Within PET-OMAD-S (machine-learned potential), V2Ti3Si4 (P21/c) (remark: without LO-TO splitting) is found to have a highest Γ-point phonon frequency of 499 cm^-1.
Within DFT-PBEsol, Cs2LiInCl6 (Fm-3m) is found to have a unit-cell parameter a of 10.21 angstrom, a volumetric mass density of 3.741 g/cm^3 and a mean NN distance of 2.746 angstrom.
Within PET-OMAD-S (machine-learned potential), Lu3AlO6 (Cmc21) (+2.4% biaxial strain in the (100) plane) is found to have a strain-induced change in total energy of 8.305 meV/atom and an average of the two in-plane principal stresses (tension taken as positive) of 4.457 GPa.
Within MACE-MPA-0 (machine-learned potential), V2MoO6 (P-31m) is found to have a C44 of 77.84 GPa, a Poisson's ratio (Hill) of 0.358, a v_L (polycrystal) of 6.992 km/s, a S-wave velocity of the polycrystalline material of 3.292 km/s and a Θ_D (elastic) of 497.0 K.
Within DFT-r2SCAN, BaAuZn2Ge (I4mm) is found to have an E_f of -0.51 eV atom⁻¹.
Ba2SrCu3As3 (R32) (R32 chemical order, 58% hetero-pairs) was studied in r²SCAN+SOC, where its average DOS within approximately ±0.4 eV of the Fermi level equals 0.220 states/eV per atom and its energy measured from that of the R32 ordering with an unlike-pair fraction of 67% equals -1.613 meV/atom.
Within PBEsol+DMFT, CoIr3Ge2 (P-6m2) (at 6 GPa) is found to have a largest screened d-shell local moment in the paramagnetic phase of 0.229 μB, a max. d-shell μ_inst of 1.426 μB and a quasiparticle mass renormalization of 1.205.
Within HSE12, C11b Cr2Al (I4/mmm) (+2% uniaxial strain along [100]) is found to have a calculated band-gap energy of 0.00 eV.
Within DFT-r2SCAN, AgAuZnGeTe4 (I-4) is found to have an average volume per atom of 30.3 Å3/atom.
Within TM, VPt2S2Se4 (P-3m1) (spins alternating (10-10) planes) is found to have an average DOS within approximately ±0.4 eV of the Fermi level of 0.413 states/eV per atom and a largest atomic spin magnetic moment of 1.348 μB.
Heusler Co2MnGa (Fm-3m) (-1.6% uniaxial strain along [110]) was studied in MACE-MPA-0 (machine-learned potential), where its average volume per atom equals 11.8 Å3/atom.
Ta2Re (I4/mmm) (in the unit cell of Ta2Cr) was studied in HSE12, where its Θ_D (elastic) equals 400.0 K.